K3PO4 (Pnma) / r²SCAN / mean electron mass 0.57 electron masses
Ag2HgRuF8 (P2/m) / r²SCAN / nearest neighbours (Ru–F) 1.89 Å / nearest neighbours (Hg–F) 2.05 Å / nearest neighbours (Ag–F) 2.39 Å
Fe2Ni5Pt5 (C2/m) / r²SCAN / magnetisation 0.92 T / spin polarisation at Fermi level -61 %
Ca3PdSn5 (P-62m) / r²SCAN / reflectance (450 nm) 56 % / reflectance (550 nm) 55 % / reflectance (633 nm) 53 % / reflectance (650 nm) 53 %
RbNaPuCl6 (P-31c) / r2SCAN+U / magnetisation 0.15 T
BiCuSe2 (Pnma) / r2SCAN+rVV10 shifted to the HSE06 gap / refractive index at 589 nm (along a) 4.99 / refractive index at 589 nm (along b) 4.74 / refractive index at 589 nm (along c) 4.38
LaRuSiN (P4/nmm) / r²SCAN / bulk modulus 159 GPa
Fr2NaScI6 (Fm-3m) / r2SCAN+SOC / valence spin splitting 0.00 meV / valence spin splitting coefficient α 0.00 eV Å / conduction spin splitting 0.00 meV / conduction spin splitting coefficient α 0.00 eV Å
Fe5Ge2 (P63cm) / r²SCAN / states at the Fermi level per eV per atom of its element (Fe 3d) 0.59 / states at the Fermi level per eV per atom of its element (Ge 4s) 0.027 / states at the Fermi level per eV per atom of its element (Ge 4p) 0.18
Cs2PuI6 (Fm-3m) / r2SCAN+U / nearest neighbours (Pu–I) 3.00 Å / nearest neighbours (Cs–I) 4.25 Å
Ti3CuZn2 (P4/mmm) / r²SCAN / interband ε2 (3 eV) 14 / interband ε2 (5 eV) 6.3
Sc5CBi2Sb (P4/mmm) / r²SCAN / reflectance (450 nm) 41 % / reflectance (550 nm) 40 % / reflectance (633 nm) 40 % / reflectance (650 nm) 40 %
BaLaPd2Zn2 (P-3m1) / r²SCAN / interband ε2 (3 eV) 8.0 / interband ε2 (5 eV) 3.6
Ca4PdAg2 (R-3m) / r²SCAN / calculated band gap 0.00 eV
Ti2CuIn (P4/mmm) / r²SCAN / states at the Fermi level per eV per atom of its element (Ti 3d) 0.91 / states at the Fermi level per eV per atom of its element (Cu 3d) 0.13 / states at the Fermi level per eV per atom of its element (In 5s) 0.019 / states at the Fermi level per eV per atom of its element (In 5p) 0.15
Na3IBr2 (Immm) / r2SCAN+rVV10 / mean electron mass 0.32 electron masses